First-principles data

* Ta2Se (space group P4/nmm): DFT (LDA) D(E) averaged from about 0.4 eV below to about 0.4 eV above E_F 0.543 states/eV per atom
* L12 LaSn3 (space group Pm-3m), neutral La interstitial, 32-atom cell: TPSS D(E) averaged from about 0.4 eV below to about 0.4 eV above E_F 0.514 states/eV per atom
* YBr (yttrium monobromide) (space group #164), La substitutional on Y (LaY), 25% La doping: DFT-r2SCAN D(E) averaged from about 0.4 eV below to about 0.4 eV above E_F 0.975 states/eV per atom
* PdPtSi (space group #119), Cu substitutional on Pd (CuPd), 1/8 substitution: DFT-PBE D(E) averaged from about 0.4 eV below to about 0.4 eV above E_F 0.416 states/eV per atom
* WZrC (space group #156): DFT-PBEsol D(E) averaged from about 0.4 eV below to about 0.4 eV above E_F 0.569 states/eV per atom
* TiZrGe2Si2 (space group #5): WC D(E) averaged from about 0.4 eV below to about 0.4 eV above E_F 0.361 states/eV per atom
* InHg (space group #166), Zn substitutional on In (ZnIn), doped at 1 in 16, biaxially strained by +2.4% in the (0001) plane: r²SCAN+D3(BJ) D(E) averaged from about 0.4 eV below to about 0.4 eV above E_F 0.405 states/eV per atom
* Al4HfBa (space group #216), Zr substitutional on Hf (ZrHf), 1/4 substitution: WC D(E) averaged from about 0.4 eV below to about 0.4 eV above E_F 0.614 states/eV per atom
* Ir2PdNiSi2Ge2 (space group Pm): PW91 D(E) averaged from about 0.4 eV below to about 0.4 eV above E_F 0.272 states/eV per atom
* Ba3K3Rb2 (space group #51): DFT-PBEsol D(E) averaged from about 0.4 eV below to about 0.4 eV above E_F 1.196 states/eV per atom
* Hf3Ge2 (space group #127), Mo substitutional on Hf (MoHf) (6-fold site), 1/18 substitution: DFT (LDA) D(E) averaged from about 0.4 eV below to about 0.4 eV above E_F 0.601 states/eV per atom
* CoNiSi4 (space group #166), neutral Co vacancy (VCo), 24-atom simulation cell: DFT-PBE D(E) averaged from about 0.4 eV below to about 0.4 eV above E_F 0.269 states/eV per atom
* Al3Mg5 (space group #38), Pb substitutional on Al (PbAl) (site 2 of 3), 1/24 substitution: DFT-PBE D(E) averaged from about 0.4 eV below to about 0.4 eV above E_F 0.433 states/eV per atom
* Ti2NbWCo8 (space group Pmm2): DFT-PBEsol D(E) averaged from about 0.4 eV below to about 0.4 eV above E_F 1.480 states/eV per atom, spin polarization around the Fermi energy -8.23 %, maximum atom-resolved spin moment 0.328 Bohr magnetons
* Pt3Pd3CoMn (space group #115), Cu substitutional on Pd (CuPd) (next to 4 Co, 4 Pd and 4 Pt), 16.7% Cu doping: revPBE D(E) averaged from about 0.4 eV below to about 0.4 eV above E_F 1.022 states/eV per atom, spin polarization around the Fermi energy -28.90 %, net μ_spin per cell 14.66 Bohr magnetons, maximum atom-resolved spin moment 3.830 Bohr magnetons
* CSi5 (space group C2/m), B substituting for Si (site 1 of 3), 2.5% B: GFN1-xTB (tight binding) D(E) averaged from about 0.4 eV below to about 0.4 eV above E_F 0.181 states/eV per atom
* Ti2CN (space group #166), O substitutional on N (ON), 25% O doping: WC D(E) averaged from about 0.4 eV below to about 0.4 eV above E_F 0.332 states/eV per atom
* Al3CuRu (space group #107), Sn substitutional on Al (SnAl) (next to 2 Al, 4 Cu and 4 Ru), 1/15 substitution: optB88-vdW (remark: doubtful) D(E) averaged from about 0.4 eV below to about 0.4 eV above E_F 0.353 states/eV per atom
* CoVZr2H6 (space group #38), Hf substitutional on Zr (Hf_Zr) (site 2 of 2), 1/6 substitution: DFT-PBE D(E) averaged from about 0.4 eV below to about 0.4 eV above E_F 0.433 states/eV per atom, spin polarization around the Fermi energy -11.34 %, net μ_spin per cell 3.464 Bohr magnetons, maximum atom-resolved spin moment 0.630 Bohr magnetons
* PtTe2 (platinum ditelluride) (space group #164): SCAN D(E) averaged from about 0.4 eV below to about 0.4 eV above E_F 0.358 states/eV per atom
* SnGe3 (space group #156), neutral antisite Sn on the Ge sublattice (SnGe) (site 5 of 6), 32-atom simulation cell: vdW-DF-cx (remark: doubtful) D(E) averaged from about 0.4 eV below to about 0.4 eV above E_F 0.125 states/eV per atom
* PdBa2O3 (space group #71): DFT-PBEsol D(E) averaged from about 0.4 eV below to about 0.4 eV above E_F 0.203 states/eV per atom
* SnSiGe2 (space group P3m1): DFT-PBE D(E) averaged from about 0.4 eV below to about 0.4 eV above E_F 0.075 states/eV per atom
* Cu3Au-type Ir3V: DFT-r2SCAN D(E) averaged from about 0.4 eV below to about 0.4 eV above E_F 0.590 states/eV per atom